Computed values

Compound & Space group & System & Theory & Remark & Result \\
\hline
CuAlTeS & #9 & - & r²SCAN & - & net spin moment 0.00 μ_B/atom \\
neodymium pyrosilicate (Nd2Si2O7) & #14 & - & r²SCAN & without LO-TO splitting & top zone-centre optical mode 1033 1/cm \\
Ba15Zr4Ti12SnO48 & #8 & no spin & HSE & - & atomic volume 13.4 Å³ per atom \\
copper manganese selenide Cu4MnSe4 & #121 & - & r²SCAN+rVV10 & - & formation energy per atom -0.33 eV/atom \\
Sc-Rh-In compound Sc3Rh2In3 & #189 & (10-10)-oriented surface & the study of adsorption in HSE06 (starting from r²SCAN's structures) & - & energy of oxygen adsorption with the Heyd–Scuseria–Ernzerhof (HSE06) functional -1.81 eV \\
Ce-Ru-Sn compound CeRuSn & #12 & (31-1)-oriented surface & r²SCAN & - & surface formation energy 0.91 J/m² \\
barium niobium sulfide Ba2NbS4 & #139 & - & r²SCAN & - & elongation of the equilibrium morphology 1; ECS flatness 1.218; largest {hkl} Wulff area fraction 36 %; mean surface energy of the equilibrium morphology 0.47 J/m²; E_form (5 nm NP) -1.822 eV/atom \\
BeHf6N4 & Cmcm & - & r²SCAN & - & shear modulus μ 132 GPa; Young's modulus 328 GPa \\